First-principles data

Within PBEsol + dilute-defect thermodynamics, Al$_{6}$Re in Cmcm, no. 63 (Al-rich by 0.2 at.%) (remark: the same calculation in r2SCAN missed its lab check on diffusion in compounds; a lower path may exist) is found to have a Q$_{eff}$ (Re interstitial, ∥ c, 300 °C), formation plus migration of 5.44 eV.